Simulation summary

RuPbO3 in P63mc, no. 186; DFT-PBEsol; N(E) within ~0.4 eV of EF: 0.573 states/eV per atom
Zr2NiPt in Pmc21; SG4; N(E) within ~0.4 eV of EF: 0.830 states/eV per atom